First-principles data

Task: estimate the PBEsol ΔSCF on r²SCAN+rVV10 geometries result for a Cl atom (in Cl4Nb; bonded to Nb) of reacted NbCl5 (split into Cl4Nb (on Hf and O) and Cl (on Hf)) on bare, unpassivated (-111) surface of the monoclinic polymorph of HfO2 (adsorbate coverage of 0.76 per nm²) (remark: not checked against measurements; other products may be lower).
Answer: Cl 2p3/2 BE shift from the 5-atom average of Cl bonded to Nb in gas-phase NbCl5 -1.71 eV